{"formula": "amorphous Ta2O5 with a surface OH density of 4.7 nm⁻²", "case": "band of the O-H stretch of OH bonded to two Ta (the lower in wavenumber of 2 such; one mode per cell), 1.3 nm² surface cell", "xc": "r2SCAN+rVV10", "remark": "one small patch, and a learned potential made the glass", "average length of the stretching bonds [Å]": 0.966, "longitudinal interatomic force constant (Cartesian IFC) of the bond [eV/Å²]": 47.4}
{"formula": "clean Ge(001)-2x1", "case": "reaction PH3(g) → PH2* + H* (dissociative adsorption; PH2 goes to the Ge atom and H to the P atom) at the two atoms of one dimer (bare Ge and bare P), 2.56 nm² supercell", "xc": "transition-state theory on r2SCAN+rVV10", "remark": "this method missed its lab check on barriers; the adsorbed state is at another site", "common logarithm of the rate constant in s⁻¹ for the adsorbed reactant to cross the barrier at 300 °C": 4.2, "common logarithm of the rate constant in s⁻¹ for the adsorbed reactant to cross the barrier at 400 °C": 5.4, "common logarithm of the rate constant in s⁻¹ for the adsorbed reactant to cross the barrier at 500 °C": 6.3}
{"formula": "gaseous TiCl4(PH3)", "case": "name: tetrachloro(phosphine)titanium", "xc": "ωB97M-V//ωB97X-D3(BJ)", "remark": "DFT may falsely share the charge between the ion's pieces", "cation relaxation energy, E(relaxed) − E(at neutral geometry), for a cation in loosely bound fragments [eV]": -0.82}
{"formula": "gaseous SnF", "case": "name: tin monofluoride", "xc": "ωB97M-V//ωB97X-D3(BJ)", "Sn 5p component of the MO emptied upon vertical ionization [%]": 92, "F 2p component of the MO emptied upon vertical ionization [%]": 4, "hole-orbital RMS radius (vertical ionisation) [Å]": 1.8}
{"formula": "pair of neutral Li and Hg atoms in vacuum", "case": "lowest state identified, atoms colliding head-on, vs. initial relative kinetic energy", "xc": "scalar-relativistic MP2", "remark": "not checked against measurements", "distance of closest approach at 1000 eV [Å]": 0.3619}
{"formula": "polar orthorhombic (Pca21) ZrO2 with Al on 12.5% of the cation sites and compensating vacancies on 3.12% of the O sites, with the dopants filling adjacent cation planes in turn, normal to the polar phase's b axis", "case": "stress-free, Zr28Al4O62 cell, single domain, axis 1 the long one and 3 along the polarization as counted from fluorite", "xc": "PBEsol", "remark": "not checked against measurements; the polar phase is strongly distorted", "elastic stiffness C44 [GPa]": 48, "elastic stiffness C55 [GPa]": 47, "elastic stiffness C66 [GPa]": 73}
{"formula": "[Cu(C2H2O2S)(H2O)3] in aqueous solution", "case": "square pyramidal, doublet, ligand bound by 1 carboxyl O and 1 thiol S; ligand, in any protonation state: thioglycolate", "xc": "ωB97M-V/SMD//B3LYP-D4 with no outer waters", "highest occupied orbital eigenvalue εH [eV]": -8.170, "E(LUMO) (may correspond to a diffuse state) [eV]": -0.596, "implicit solvation energy [kJ/mol]": -183.2, "dipole moment [D]": 17.48}
{"formula": "gas-phase reaction TaF4(OtBu) → TaF3(OtBu) + F", "xc": "a collision-limit estimate on r2SCAN-D4//PBE0-D3(BJ)", "remark": "not checked against measurements", "log10 of an upper bound on the high-pressure rate constant in s⁻¹ at 200 °C": -47.1, "log10 of an upper bound on the high-pressure rate constant in s⁻¹ at 300 °C": -35.7, "log10 of an upper bound on the high-pressure rate constant in s⁻¹ at 400 °C": -27.7}
{"formula": "SiH2⁻ formation by dissociative electron capture in gaseous SiH2(vinyl) with loss of a C2H3 radical", "xc": "r2SCAN-D4//ωB97X-D3(BJ)", "remark": "not checked against measurements", "thermodynamic threshold (T = 0 K) [eV]": 1.99}
{"formula": "amorphous SiBCN (hydrogen content 8 at.%, cell composition Si28B24N54C8H10)", "case": "reaction Si-N + HF → Si-F + H-N of one molecule with one Si-N bond, one representative scissile bond (1.74 Å), attacked Si centre bound to 4 N, leaving-group N bound to 1 B and 2 Si at 116° and 121° to the scissile bond", "xc": "r2SCAN on r2SCAN+rVV10 geometries", "remark": "the same calculation in r2SCAN+rVV10 missed its lab check on reaction energies; the glass is a bond-switching model; other bonds change too; this glass's gap and easiest reactions may be those of defects; the attacked bond doesn't fully break", "reaction energy relative to the gas-phase molecule and the pristine glass (negative = exothermic) [eV]": 0.08}
{"formula": "aqueous conversion of [Ni(C2H4NO2)2(H2O)2] (octahedral, triplet, ligand bound by 2 amine N and 2 carboxyl O) to [Ni(C2H4NO2)2] (square planar, singlet, ligand bound by 2 amine N and 2 carboxyl O)", "case": "balanced by liquid water; ligand, in any protonation state: glycinate", "xc": "LC-ωPBE-D3(BJ)/SMD//B3LYP-D4 with no outer waters", "remark": "not checked against measurements", "standard ΔG at 25 °C [kJ/mol]": 14.3}
{"formula": "gaseous MgH(iPr)⁺", "case": "doublet, cation of: hydrido(isopropyl)magnesium", "xc": "ωB97X-D3(BJ)", "zero-point energy EZP [eV]": 2.591}
{"formula": "gallium zinc oxide (amorphous, 5 Ga per 1 Zn)", "case": "Ga atom (bonded to 4 O; 3.81 Å from the defect) at interstitial H (charge -1; as a hydroxyl; nearest metals Ga at 2.6 Å, Zn at 2.7 Å, Ga at 3.1 Å, Ga at 3.2 Å and Ga at 3.3 Å)", "xc": "LAK on r2SCAN geometries", "remark": "such values missed their lab check; a learned potential made the glass; metals trap two of the electrons, and in HSE06 such forms are almost never as stable as charge +1; includes a lasting rearrangement of the glass", "NQCC C_Q for Ga-71 [MHz]": 14.4}
{"formula": "bare RuAl(110)", "case": "C atom (bonded to 3 H and C) of intact adsorbed EtCOOH, coverage 1.00 per nm²", "xc": "PBEsol ΔSCF on r2SCAN+rVV10 geometries", "remark": "its lab check passed, but had no case like this", "C 1s core-level binding energy relative to EF (calibrated against one experimental peak) [eV]": 284.59}
{"formula": "substitutional fluorine impurity (F_O) in amorphous In-Ga-Zn-O of composition In:Ga:Zn = 10:1:1", "case": "mean across sites", "xc": "DD-PBE0", "remark": "a learned potential made the glass; not checked against measurements; the sites that gave a value needn't be typical", "incorporation energy of ½F2 into the O vacancy (initial charge 0, final charge +1, Fermi energy at the CBM, negative if exothermic) [eV]": -4.37}
{"formula": "elementary step SiCH3* → CH3* + Si* on the Si-terminated (111) surface of CoSi2", "xc": "harmonic transition-state theory on RPBE//rev-vdW-DF2", "log10 of the forward rate constant in s⁻¹ at 200 °C": -5.9, "log10 of the forward rate constant in s⁻¹ at 300 °C": -2.7, "log10 of the forward rate constant in s⁻¹ at 400 °C": -0.4, "log10(k_rev/s⁻¹) at 300 °C, per site at unit coverages": 2.1}